First-principles data

We ran transition-state theory on optB88-vdW//r2SCAN+rVV10 on the reaction Hf(OtBu)4 → Hf(OtBu)3* + OtBu* (Hf(OtBu)4 = tetrakis(tert-butoxo)hafnium) at a full inhibitor layer of acetic acid (bound by AcOH → C2H3O2* + ½ H2; 7.4 per nm²), less one molecule per cell, on clean W(110) (lateral cell area 1.48 nm², under 10 Pa of gas) (remark: not checked against measurements; from a constrained structure, not a true saddle; the final products' energy is unknown; the inhibitors move aside, over an unknown barrier; with estimated vibrations) and found that its log10 of the net rate per site in s⁻¹ at 150 °C, ignoring competing reactions is -64.2, its log10 of the net rate per site in s⁻¹ at 250 °C, ignoring competing reactions is -53.3 and its log10 of the net rate per site in s⁻¹ at 350 °C, ignoring competing reactions is -45.9.

We ran transition-state theory on r2SCAN+rVV10 on the reaction O-H* + HfCpCl3 → O-Hf(C5H5)Cl2* + HCl (HfCpCl3 = trichloro(cyclopentadienyl)hafnium) at a full inhibitor layer of acetic acid (bound by AcOH + OH* → C2H3O2* + H2O; 3.4 per nm²) on amorphous SiO2 with 4.1 OH per nm² (1.45 nm² cell, gas at 10 Pa) (remark: not checked against measurements; an unconfirmed saddle; one patch of a glass that a learned potential made; the separated products may be too high; the slab has a lower form; with estimated vibrations) and found that its log10 of the net rate per site in s⁻¹ at 150 °C, ignoring competing reactions is -9.5, its log10 of the net rate per site in s⁻¹ at 250 °C, ignoring competing reactions is -8.1 and its log10 of the net rate per site in s⁻¹ at 350 °C, ignoring competing reactions is -7.2.

When the reaction O-H* + MoCl5 → O-MoCl4* + HCl at a full inhibitor layer of bis(dimethylamino)dimethylsilane (bound by SiMe2(NMe2)2 + H* → SiC4H12N* + C2H7N; 1.7 per nm²) on amorphous HfO2 surface bearing 6.7 OH groups per nm² (lateral cell area 1.19 nm², under 10 Pa of gas) is calculated with transition-state theory on rev-vdW-DF2//r2SCAN+rVV10 (remark: not checked against measurements; from a constrained structure, not a true saddle; includes a rearrangement of the surface; one patch of a glass that a learned potential made; with estimated vibrations), the log10 of the net rate per site in s⁻¹ at 250 °C, ignoring competing reactions is 0.0, the log10 of the net rate per site in s⁻¹ at 400 °C, ignoring competing reactions is -0.4 and the log10 of the net rate per site in s⁻¹ at 550 °C, ignoring competing reactions is -0.7.

When the reaction N-H* + MoO2Br2 → N-MoO2Br* + HBr on amorphous Si3N4 with 4.3 NH2 and 4.3 NH per nm² (1.16 nm² cell, gas at 10 Pa) is calculated with transition-state theory on rev-vdW-DF2//r2SCAN+rVV10 (remark: this method missed its lab check on sticking probabilities; its edge-sharing tetrahedra may be unusually reactive; one patch of a glass that a learned potential made; the adsorbed by-product has given its proton to another atom; the slab has a lower form; with estimated vibrations), the log10 of the net rate per site in s⁻¹ at 150 °C, ignoring competing reactions is 2.4, the log10 of the net rate per site in s⁻¹ at 250 °C, ignoring competing reactions is 2.9, the log10 of the net rate per site in s⁻¹ at 350 °C, ignoring competing reactions is 2.7 and the log10 of the net rate per site in s⁻¹ at 450 °C, ignoring competing reactions is 2.5.

We ran transition-state theory on optB88-vdW//r2SCAN+rVV10 on the reaction nPrCOOH → C4H7O2* + H* (nPrCOOH = butanoic acid) on amorphous Al2O3 surface bearing 7.2 OH groups per nm² (lateral cell area 1.11 nm², under 10 Pa of gas) (remark: r2SCAN+rVV10 missed its lab check on sticking probabilities; one patch of a glass that a learned potential made; other bonds change too; the product can fall back, so it assumes a further step that takes 1 s; the slab has a lower form) and found that its log10 of the net rate per site in s⁻¹ at 150 °C, ignoring competing reactions is 0.7, its log10 of the net rate per site in s⁻¹ at 250 °C, ignoring competing reactions is 0.3, its log10 of the net rate per site in s⁻¹ at 350 °C, ignoring competing reactions is -1.8 and its log10 of the net rate per site in s⁻¹ at 450 °C, ignoring competing reactions is -3.6.

When the reaction HfCl4 → HfCl3* + Cl* at a full inhibitor layer of pivalic acid (bound by tBuCOOH → C5H9O2* + ½ H2; 3.8 per nm²), less one molecule per cell, on clean Ru(0001) (lateral cell area 1.57 nm², under 10 Pa of gas) is calculated with transition-state theory on rev-vdW-DF2//r2SCAN+rVV10 (remark: not checked against measurements; from a constrained structure, not a true saddle; the inhibitors move aside, over an unknown barrier; the rate leaves out the wait in a deeper state, so may be far too fast; the top may be a constrained point on the way into the layer; with estimated vibrations), the log10 of the net rate per site in s⁻¹ at 150 °C, ignoring competing reactions is -4.4, the log10 of the net rate per site in s⁻¹ at 250 °C, ignoring competing reactions is -3.5 and the log10 of the net rate per site in s⁻¹ at 350 °C, ignoring competing reactions is -2.9.

When the reaction nPrCOOH → C4H7O2* + H* (by O-H scission; nPrCOOH = butanoic acid) on clean Cu(111) (lateral cell area 0.88 nm², under 10 Pa of gas) is calculated with transition-state theory on r2SCAN+rVV10 (remark: this method missed its lab check on sticking probabilities; assumes that the H is carried off), the log10 of the net rate per site in s⁻¹ at 150 °C, ignoring competing reactions is 3.5, the log10 of the net rate per site in s⁻¹ at 250 °C, ignoring competing reactions is 2.9, the log10 of the net rate per site in s⁻¹ at 350 °C, ignoring competing reactions is 2.5 and the log10 of the net rate per site in s⁻¹ at 450 °C, ignoring competing reactions is 2.2.